Calculations on barium zincate [No. 152] with r²SCAN+rVV10 yield a mass density of 5.88 g/cm3, a ΔE vs. competing phases of 7 meV per atom and an E$_{coh}$ of 4.71 eV per atom.

With r²SCAN+rVV10, we obtain for K$_{2}$HBr$_{5}$ [No. 69] a mass density of 3.28 g/cm3 and an E$_{coh}$ of 2.50 eV per atom.

Calculations on LaB3N4 [P-62c] with r2SCAN yield a mass density of 5.14 g/cm3, a ΔE vs. competing phases of 117 meV per atom and an E$_{coh}$ of 6.56 eV per atom.

Calculations on NaCaBe4As4 [Cmmm] with r²SCAN+rVV10 yield a mass density of 3.87 g/cm3, a ΔE vs. competing phases of 55 meV per atom, an E$_{coh}$ of 3.64 eV per atom and a N(E$_{F}$) of 0.18 per eV per atom.

Calculations on MgPd$_{2}$Hg [No. 123] with r2SCAN yield a mass density of 10.97 g/cm3, a ΔE vs. competing phases of 45 meV per atom, an E$_{coh}$ of 3.07 eV per atom and a N(E$_{F}$) of 0.24 per eV per atom.

Calculations on MnCoGe [No. 62] with r2SCAN yield a mass density of 7.96 g/cm3, a ΔE vs. competing phases of 21 meV per atom, an E$_{coh}$ of 4.17 eV per atom and a N(E$_{F}$) of 0.16 per eV per atom.

With r2SCAN, we obtain for Co3RhGe4 [R3] a mass density of 9.32 g/cm3, a ΔE vs. competing phases of 105 meV per atom, an E$_{coh}$ of 4.51 eV per atom and a N(E$_{F}$) of 0.22 per eV per atom.

Calculations on CdIn$_{4}$I$_{6}$ [No. 128] with r²SCAN+rVV10 yield a mass density of 5.66 g/cm3, a ΔE vs. competing phases of 3 meV per atom and an E$_{coh}$ of 2.45 eV per atom.